Q: What does rev-vdW-DF2 give for BiCd<sub>2</sub>Cl<sub>7</sub> (P2<sub>1</sub>)?
A: The volume is 30 Å³/atom.

Q: What does r2SCAN+rVV10 give for the Mn<sub>3</sub>Te<sub>2</sub>Cl<sub>4</sub> (0 1 0) surface (Pnnm)?
A: The surface energy is 0.2 J/m2.

Task: estimate the r2SCAN result for CsBaSi2NH6F22 (P1).
Answer: energy of formation -2.3 eV/atom

Q: What does HSE06 give for KNa2NiO2 (I4/mmm)?
A: The theoretical least direct gap is 3.01 eV.